DFT results

YPt9Ga2 in No. 123 was studied in DFT-LDA, where its density of states within about 0.4 eV of the Fermi energy equals 0.573 states/eV per atom.

Within r2SCAN meta-GGA, substitutional Lu on the Y site (Lu_Y) in CrB-type YSi (1 in 16) is found to have a density of states within about 0.4 eV of the Fermi energy of 0.485 states/eV per atom.

Substitutional Re on the Ta site (Re_Ta) in cubic Laves phase TaCr2 (1 in 8) was studied in r2SCAN meta-GGA, where its density of states within about 0.4 eV of the Fermi energy equals 1.041 states/eV per atom.

Substitutional Au on the Ag site (Au_Ag) in LaAg3Al2 in No. 191 (5.56% Au) was studied in HSE06 hybrid DFT, where its density of states within about 0.4 eV of the Fermi energy equals 0.453 states/eV per atom.

Within r²SCAN+SOC, substitutional Na on the Si site (Na_Si) in Y5Si3 in No. 193 (1 in 12) is found to have a density of states within about 0.4 eV of the Fermi energy of 0.661 states/eV per atom.

Substitutional Ni on the Cu site (Ni_Cu) in Pt7Cu in No. 225 (1 in 4) was studied in SCAN+rVV10 (remark: doubtful: the run may have ended in a false, metastable or unconverged electronic or spin state), where its density of states within about 0.4 eV of the Fermi energy equals 1.226 states/eV per atom, its net spin magnetic moment per cell equals 0.044 Bohr magnetons and its maximum site-projected spin moment equals 0.002 Bohr magnetons.

Within HSE06 hybrid DFT, a neutral In vacancy (site 5 of 5) in Sr3ScIn12 in P4/mmm (32-atom cell) is found to have a density of states within about 0.4 eV of the Fermi energy of 0.449 states/eV per atom.

The neutral Ag vacancy (V_Ag) in Pd5AuAg2 in No. 55 (32-atom cell) was studied in MS-PBEl, where its density of states within about 0.4 eV of the Fermi energy equals 0.912 states/eV per atom.

O substituting for N (site 7 of 7) in Hf4Ti3N7 in R3m (14.3% O) was studied in DFT (PBEsol), where its density of states within about 0.4 eV of the Fermi energy equals 0.376 states/eV per atom.

Within DFT (PBEsol), the neutral Co vacancy (V_Co) in Fe3Co2Ni7 in No. 38 (24-atom cell) is found to have a density of states within about 0.4 eV of the Fermi energy of 0.844 states/eV per atom, an electron spin polarization in an energy window around E_F of -49.08 %, a net spin magnetic moment per cell of 30 Bohr magnetons and a maximum site-projected spin moment of 2.862 Bohr magnetons.

Zr substituting for W in TaWGeSi3 in P4mm (1 in 4) was studied in r2SCAN meta-GGA, where its density of states within about 0.4 eV of the Fermi energy equals 0.252 states/eV per atom.

Ta2NbNi3Al6 in Cm was studied in optB88-vdW, where its density of states within about 0.4 eV of the Fermi energy equals 0.642 states/eV per atom.

Within DFT (PBEsol), WTiSi2C4 in No. 156 is found to have a density of states within about 0.4 eV of the Fermi energy of 0.268 states/eV per atom.

Within MS1, Hf5Ge3 in No. 193 is found to have a density of states within about 0.4 eV of the Fermi energy of 0.470 states/eV per atom.

Within GAM, substitutional Ag on the Zn site (Ag_Zn) (site 3 of 3) in Ti2Zn5Sn in No. 55 (1 in 20) is found to have a density of states within about 0.4 eV of the Fermi energy of 0.473 states/eV per atom.

Within r²SCAN+D3(BJ), Sn3Ge5 in No. 25 is found to have a density of states within about 0.4 eV of the Fermi energy of 0.057 states/eV per atom.

Within HISS, MgLaNi2P2 in No. 164 is found to have a density of states within about 0.4 eV of the Fermi energy of 0.291 states/eV per atom.

Within r2SCAN meta-GGA, Mn2Sn3Pb in No. 42 is found to have a density of states within about 0.4 eV of the Fermi energy of 0.573 states/eV per atom, an electron spin polarization in an energy window around E_F of -21.52 % and a maximum site-projected spin moment of 3.131 Bohr magnetons.

Within r2SCAN meta-GGA, La3Pd(110) surface in No. 63 (11.0 Å film) is found to have a density of states within about 0.4 eV of the Fermi energy of 1.237 states/eV per atom.

Within HSE06 hybrid DFT, substitutional Ga on the Cu site (Ga_Cu) in L12-ordered Au3Cu (1 in 8) is found to have a density of states within about 0.4 eV of the Fermi energy of 0.252 states/eV per atom.

Within DFT (PBEsol), a neutral H interstitial in Zr5Ti3N4 in Pmm2 (36-atom cell) is found to have a density of states within about 0.4 eV of the Fermi energy of 0.518 states/eV per atom.

Within r2SCAN meta-GGA, USiSe in No. 139 (remark: doubtful: it relaxed to a cell whose proportions differ from the given one's by over 8%) is found to have a density of states within about 0.4 eV of the Fermi energy of 0.780 states/eV per atom, an electron spin polarization in an energy window around E_F of 72.55 % and a maximum site-projected spin moment of 2.025 Bohr magnetons.

W2Pd3Pt3 in No. 21 was studied in r2SCAN meta-GGA, where its density of states within about 0.4 eV of the Fermi energy equals 0.566 states/eV per atom and its mixing enthalpy with respect to I4/mmm WPd3 and I4/mmm WPt3 equals -26.82 meV per atom.

Substitutional B on the C site (B_C) (site 6 of 6) in HfNb7Al2C6 in No. 156 (4.17% B) was studied in r2SCAN meta-GGA, where its density of states within about 0.4 eV of the Fermi energy equals 0.227 states/eV per atom.